Simulation summary

With MS2, we obtain for a sheet of r-BN [R3m] (1 layer) a CBM effective mass of 0.95 m0.

With PBEsol, we obtain for MoOs [P-6m2] a cell parameter a of 2.749 angstrom, a unit-cell edge length c of 4.440 angstrom, a calculated density of 16.35 g/cm3, a mean distance to the closest neighbouring atom of 2.729 angstrom and a shortest interatomic contact of 2.729 angstrom.